DFT results

| Formula | Space group | Case | Method | Remark | ΔE$_{sub}$ [eV] |
|---|---|---|---|---|---|
| rock-salt hafnium nitride | No. 225 | niobium incorporated on the hafnium sublattice, 1 out of 27 | PBE | doubtful | 1.28 |